Calculated properties

We ran r2SCAN+rVV10 on the reaction O(surface) + F2(g) → 2 F(surface) + 1/2 O2(g) on reconstructed bare β-Ga2O3(010) after substitution of F for O (10.2 O sites per nm², 2 F per site) (1.37 nm² surface cell) (remark: not checked against measurements; a rebuilt layer, which a real surface needn't reach) and found that its mean ΔE_rxn from zero up to this coverage is -4.85 eV.
When a C atom (in C7H6O; bonded to 3 C) of reacted benzaldehyde (inserted into a surface Si-Si bond) on (2×1)-reconstructed Si(100) surface with each dimer atom capped by one Cl (adsorption density 0.85 nm⁻²) is calculated with PBEsol ΔSCF on r2SCAN+rVV10 geometries (remark: its lab check passed, but had no case like this; other products may be lower), the C 1s binding energy (referenced to the vacuum level of the adsorbate-free surface, calibrated to one measured line) is 289.70 eV.
When MgO in the rock-salt structure with Be occupying 1 of the 16 Mg sites in the cell (unstressed) is calculated with HSE06 on r2SCAN+rVV10 geometries (remark: not checked against measurements), the energy with respect to 0.937 rock-salt MgO + 0.063 wurtzite BeO is 106.4 meV per formula unit.
When P on the O site (P(O)) in tetragonal BaTiO3 (Wyckoff 1b site, 2-fold coordinated by Ti, mean neighbour distance 2.05 Å) is calculated with DD-RSH-CAM (remark: the perfect host is probably unstable at 0 K), the nearest-neighbour distance dNN of P (neighbour: O), charge +5 is 1.53 Å, the off-center displacement of P (charge state +5) is 1.52 Å, the nearest-neighbour distance dNN of P (neighbour: Ti), charge -1 is 2.19 Å and the off-center displacement of P (charge state -1) is 0.12 Å.
We ran DFT-PBEsol on perovskite SrTiO3 ((110) film clamped to the lattice of SrIrO3, space group Cc, pseudocubic axes a ≤ b, single domain at 0 K and fixed strain) (remark: the same calculation in r2SCAN+rVV10 missed its lab check; seems to include a switch that may be irreversible; the cell is polar, so this may be a frozen ferroelectric's response; omits the quantum motion that keeps real SrTiO3 non-polar) and found that its relative permittivity normal to the film between −1 and +1 MV/cm is 289, its induced out-of-plane polarisation at a field of 1 MV/cm, in the stiffer sense is 10.51 μC cm⁻² and its dielectric energy storage density under 1 MV/cm perpendicular to the film for the stiffer field sign is 4.40 J/cm³.
We ran HSE06-D3(BJ)//r2SCAN+rVV10 on the etch reaction MgCl2(s) + 2 HI(g) → MgI2(g) + 2 HCl(g) of bulk solid phase of MgCl2 [R-3m] (remark: only r2SCAN+rVV10 has a lab check's verdict) and found that its overall reaction energy per atom removed is 2.55 eV.
We ran rev-vdW-DF2 on TiP-type ZrP and found that its maximum phonon frequency without LO-TO splitting is 395 1/cm, its zero-point vibrational energy (ZPVE) is 0.045 eV atom⁻¹ and its molar vibrational entropy at 298 K (per mole of formula units) is 50.2 J/(mol K).
We ran DFT-r2SCAN on t-phase HfO2 (P42/nmc) with 6.25% Gd (cation-site basis) and 1.56% compensating O vacancies (O-site basis) (film constrained in plane to the (111) net of the polar phase, biaxially strained by -1%, own lowest-energy orientation, alloy modeled by one Hf30Gd2O63 SQS) (remark: not checked against measurements; the tetragonal cell is distorted, and is tetragonal only on average) and found that its tr(ε∞)/3 is 4.67.
We ran HSE06 on r2SCAN geometries on a Zn atom (bonded to 5 O; 3.84 Å from the defect) at an O vacancy holding one H (charge -1; as H on metal; the missing O was bonded to 2 In and 2 Zn; nearest metals Zn at 1.7 Å, Zn at 1.9 Å, In at 2.7 Å, In at 2.7 Å and Ga at 3.2 Å) in a-InGaZnO4 (cooling rate 270 K/ps) (remark: such values missed their lab check; a learned potential made the glass; metals trap two of the electrons, and in HSE06 such forms are almost never as stable as charge +1; includes a lasting rearrangement of the glass) and found that its ⁶⁷Zn quadrupole coupling C_Q (eQV_zz/h) is 18.9 MHz.
When OH⁻ attack on a Ga(OH)2(H2O)-AsH2 cluster representing GaAs with Ga–As bond rupture in aqueous medium (3 extra explicit H2O, [etchant] = 1 M, hydrolysis pathway) is calculated with r2SCAN-D4/SMD//B3LYP-D4 (remark: this method missed its lab check; includes the metal's uptake of water; the metal may hold too few waters), the Gibbs free energy of the reactant complex relative to the separated reactants at 25 °C is -52.1 kJ mol⁻¹, the ΔG‡ of the first step (concerted Ga–O formation and Ga–As cleavage) measured from the separated reactants at 25 °C is 28.8 kJ mol⁻¹, the Gibbs energy of the intermediate relative to the separated reactants (with the bond broken and no new group other than water on the metal, 25 °C) is 13.6 kJ/mol, the G_rel of the 2nd TS (H transfer, 25 °C, reference: reactants at infinite separation) is 7.7 kJ mol⁻¹ and the Gibbs free energy of the product complex relative to the separated reactants at 25 °C is -50.7 kJ mol⁻¹.
We ran DFT-r2SCAN on wurtzite Al0.75Sc0.25N with Lu on 8.33% of the cation sites (stress-free, one quasi-random Al32Sc12Lu4N48 cell, uniform polarization reversal through the layered hexagonal structure) (remark: the same calculation in r2SCAN+rVV10 missed its lab check; real films switch at far lower fields) and found that its forward-switching intrinsic Ec, from the steepest gradient of the energy–polarization path is 16.7 MV/cm and its intrinsic coercive field from max. dE/dP along the path, backward switching is 15.1 MV/cm.
When a C atom (bonded to 2 H, N and C) of intact adsorbed AlH3(NEtMe2) on α-cristobalite SiO2(101) with 4.9 Q³ silanols/nm² (adsorption density 0.61 nm⁻²) is calculated with HSE06 ΔSCF on r2SCAN+rVV10 geometries (remark: not checked against measurements), the core-level C 1s binding-energy shift (relative to C bonded to 2 H, N and C in gaseous AlH3(NEtMe2)) is -0.42 eV.
We ran ωB97M-V//ωB97X-D3(BJ) on the reaction Al(CF3)2(g) + e⁻ → Al(CF3)(g) + CF3⁺(g) + 2e⁻ (remark: not checked against measurements) and found that its thermodynamic threshold energy at 0 K is 10.44 eV.
We ran RPBE-D3//r2SCAN+rVV10 on CH2F2(ads) on a-HfO2, OH site density 6.7 /nm² (adsorbed without dissociation, 0.84/nm²) (remark: not checked against measurements; one small patch, and a learned potential made the glass) and found that its adsorption energy, defined as E(adsorbate/surface) − E(surface) − E(free adsorbate) is -0.39 eV.
We ran DFT-r2SCAN on a N vacancy (V(N)) in β-Si3N4 [P6_3/m] (charge -3, on the N site with 3 Si at 1.73 to 1.74 Å, atom: N with 3 Si at 1.67 to 1.87 Å, 3.0 Å from the defect) (remark: the vacancy's electrons may be shared out unevenly) and found that its ground-state Bader charge of N is -2.32 e and its Bader charge difference Δq of N (defective minus pristine crystal) is -0.01 e.
We ran r2SCAN+rVV10 on antipolar orthorhombic (Pbca) ZrO2 with Gd on 6.25% of the cation sites and Ta on 6.25% of the cation sites (stress-free, one quasi-random Zr28Gd2Ta2O64 cell) and found that its volume per cation site is 33.86 Å3.
We ran TASK on aluminum on the indium site near the interface of a-HfO2 on a-In3GaZn2O8 (6.9 Å deep in a-In3GaZn2O8, measured from interface 1) (remark: one site in one model; shallow levels aren't counted; includes a wider rearrangement of the stack) and found that its stable defect charge from VBM to CBM of amorphous In3GaZn2O8 is 0.00 e.
When WCl5 adsorbed on 4H-SiC(0001), with one OH on each top Si atom (coverage 1.02 per nm², intact) is calculated with r2SCAN+rVV10 (remark: not checked against measurements; an idealized termination), the adsorption energy, defined as E(adsorbate/surface) − E(surface) − E(free adsorbate) is -0.46 eV.
When a C atom (in C6H6N; bonded to N and 2 C, and to Y of the surface) of the adsorbed product of the step OH* + aniline → NHPh* + H2O on (111) facet of Y2O3 in the bixbyite structure, hydroxylated to 3.1 bridging OH per nm² (adsorption density 0.52 nm⁻²) is calculated with PBEsol ΔSCF on r2SCAN+rVV10 geometries (remark: not checked against measurements; the product may have lower forms), the C 1s binding energy shift vs. C bound to N and 2 C in gaseous aniline is -1.50 eV.
We ran r2SCAN+rVV10 on the etch step HF(g) → F (on 1 Zr) + H (on 1 O) (HF splitting its H-F bond, starting over Zr and O) on adsorbate-free monoclinic ZrO2(001) (1.07 nm² surface cell) (remark: not checked against measurements; the surface is metastable, as it has a lower form) and found that its energy of the product state with respect to the non-interacting reactants is -2.99 eV.
When a-InGaZnO (In:Ga:Zn = 2:2:1) with one O atom replaced by N (site: O, original bonds: In 2.10/2.11/2.16/2.65 Å, Fermi level: CBM, reference states: ½N2 and ½O2) is calculated with DD-PBE0 (remark: a learned potential made the glass; not checked against measurements, and a related check on crystals missed; a single hole may be bound too weakly; one site in one model), the formation energy of the defect in the 0 charge state is 4.71 eV.
We ran scalar-relativistic r2SCAN on a pair of neutral N and Cl atoms in vacuum (lowest-energy state found, zero impact parameter, as a function of c.m. collision energy) (remark: not checked against measurements) and found that its distance of closest approach at 1000 eV is 0.3228 Å and its distance of closest approach at 3000 eV is 0.1928 Å.
When the gas-phase dissociative ionization e⁻ + SiH3(CH2tBu) → SiH3 + CH2tBu⁺ (rearranged) + 2 e⁻ is calculated with CCSD(T)//ωB97X-D3(BJ) (remark: not checked against measurements), the thermodynamic threshold energy at 0 K is 10.22 eV.
We ran a collision-limit estimate on ωB97M-V//PBE0-D3(BJ) on the gas-phase reaction CoCl(CO)4 → Co(CO)4 + Cl (remark: not checked against measurements; a ground state's spin is unsure) and found that its log10 of an upper bound on the high-pressure rate constant in s⁻¹ at 200 °C is -10.0, its log10 of an upper bound on the high-pressure rate constant in s⁻¹ at 300 °C is -5.3 and its log10 of an upper bound on the high-pressure rate constant in s⁻¹ at 400 °C is -1.9.